Task: estimate the the study of a defect (r²SCAN, against HSE06's band edges) result for the Cr$_{\mathrm{Sn}}$ defect in ZnIn$_2$SnP$_4$ (zinc indium tin phosphide) (space group I-42m).
Answer: defect formation energy for a midgap Fermi level, minimized over the allowed atomic chemical potentials 1.47 eV

Task: estimate the the study of a defect (r²SCAN, against HSE06's band edges) result for the Ag$_{\mathrm{Cd}}$ defect in CdZnSi$_2$As$_4$ (space group I-4).
Answer: defect formation energy for a midgap Fermi level, minimized over the allowed atomic chemical potentials 0.32 eV and mid-gap defect formation energy minimised over sites and allowed chemical potentials 0.32 eV